Calculated properties

Calculations on Ge replacing Al adjacent to Li replacing Al in aluminum nitride (charge +1, spin 1, about C1 symmetry, nucleus: Al with 4 N at 1.86 to 1.89 Å, 1.89 Å from the atom with the most spin) with DD-PBE0 on HSE06 geometries (remark: the ground state is unsure; the isotropic part lacks core polarization) yield a ²⁷Al isotropic hyperfine coupling constant of -13.7 MHz and a b(²⁷Al) = (A_∥ − A_iso)/2 of 0.53 MHz.
Calculations on a substitutional B impurity adjacent to a substitutional Ga impurity in silicon (net spin 0 μB at charge 0 and 1 μB at charge -1) with DD-r2SCAN (remark: the spin is unsure; such values missed their lab check) yield a ħω_eff, charge state q = 0, along the 0/-1 configuration coordinate of 11 meV, a Franck–Condon relaxation energy in charge state -1 after a vertical transition from charge state 0 of 0.37 eV, a Huang-Rhys parameter for charge state -1, from the relaxed geometry of charge state 0 of 21, a ħω_eff, charge state q = -1, along the 0/-1 configuration coordinate of 18 meV and a free-to-bound emission linewidth at 0 K (electron capture in charge state 0) of 0.16 eV.
With HSE06 on r2SCAN geometries, we obtain for an In atom (bonded to 6 O at 2.12 to 2.29 Å) in non-crystalline In-Ga oxide of metal composition In:Ga = 3:1 (defect-free, quenched sample 6) (remark: such values missed their lab check, which had only other elements; a learned potential made the glass) a QCC C_Q for In-115 of -175 MHz.
Calculations on a dangling bond of Si3≡Si• type near the Si(001)/SiO2 interface (0.7 Å into the Si from interface 2, total charge 0, reaction: Si-H + H2O → Si-OH + H2) with r²SCAN (remark: one path at one site in one model; not checked against measurements) yield an initial-state energy relative to the isolated neutral passivated site and gas-phase H2O of -0.24 eV, an energy of the activated complex (ref. charge-neutral passivated site alone and free H2O) of 1.41 eV and an E_FS relative to isolated neutral passivated site + H2O(g) of -0.43 eV.
Calculations on a Zn atom (bonded to 4 O; 2.54 Å from the defect) at an O vacancy with one H 2.2 Å away (charge -1; as H on metal; the missing O was bonded to 4 Zn; the metals nearest to the vacant site are Zn at 1.6 Å, Zn at 1.6 Å, Zn at 1.9 Å, Zn at 2.3 Å and Zn at 3.4 Å) in non-crystalline In-Zn oxide of metal composition In:Zn = 1:5 with LAK on r2SCAN geometries (remark: such values missed their lab check; a learned potential made the glass; it may ionize in a larger cell; metals trap two of the electrons, and in HSE06 such forms are almost never as stable as charge +1) yield a nuclear quadrupole coupling constant C_Q of ⁶⁷Zn of 24.2 MHz.
With HSE06 on r2SCAN+rVV10 geometries, we obtain for γ-InSe (R3m) with 6.25 at.% of the In sublattice occupied by Cd (1.1×10^21 cm^-3) (bulk layered crystal, periodic array of neutral dopants, site beside 3 Se and 1 In (in its layer's lower half, along z), at the undoped r2SCAN+rVV10 lattice, site symmetry 3m, no spin-orbit coupling) (remark: not checked against measurements; another form is close in energy, and other methods may prefer it) a free-hole count per dopant of 1.
Calculations on diffusion of the pair of substitutional B and a vacancy on Si sites along the (110) twin boundary in MnP-type NiSi with PBEsol (remark: not checked against measurements) yield an E_segr vs the same defect in bulk NiSi (<0 = bound) of -1.07 eV.
With optB88-vdW//rev-vdW-DF2, we obtain for the reaction Rh(Cp)* → Rh(cyclo[CCHCHCHCH])* + H* on Al/Rh-terminated RhAl(110) precovered with 3.0 Cl per nm² (1.01 nm² cell) (remark: this method puts whole depositions too far uphill) a Δ_rE for separately adsorbed species of 0.49 eV.